Computed values

compound  space group  method  remark  formation enthalpy [eV per atom]
Ga6Sn  P4/nbm  PET-MAD-S 1.6 (machine-learned potential)  doubtful: it relaxed to a cell whose proportions differ from the given one's by over 8%  0.12